Simulation summary

ZrGeO4 (Cmmm) (-2.25% biaxial strain in the (010) plane, other dimensions held) was studied in PBEsol, where its E(ε) − E(0) equals 25.09 meV/atom and its average in-plane normal stress (+ tensile, − compressive) equals -16.84 GPa.